Simulation summary

Q: What does r2SCAN give for tetragonal NbGa₂Al in I4̄m2?
A: The shear modulus μ is 106 GPa, the Young's modulus E is 254 GPa, the negative ratio of transverse to axial strain is 0.19, the theoretical density is 6.87 g/cm3, the bulk modulus −V(∂P/∂V) is 138 GPa and the Ranganathan–Ostoja-Starzewski anisotropy index is 0.20.

Q: What does HSE06 give for orthorhombic Ca₄CrN₄ in Pnma?
A: The calculated smallest direct band-gap energy E_g,dir is 2.43 eV and the calculated band gap in the presence of spin-orbit coupling is 2.41 eV.